DFT results

| Compound | Space group | Theory | Remark | Maximum zone-center phonon frequency (no LO-TO splitting) [cm⁻¹] |
|---|---|---|---|---|
| LiNiGa6 intermetallic | No. 123 | MACE-MPA-0 (machine-learned potential) | without LO-TO splitting | 240 |
| ScTl3C3 | P63/mmc | PET-OMat-S (machine-learned potential) | without LO-TO splitting | 511 |
| titanium telluride (Ti7Te) | No. 225 | PBEsol | without LO-TO splitting | 274 |
| Ni4ZnGaN2 | P-6m2 | PET-OMat-S (machine-learned potential) | without LO-TO splitting | 444 |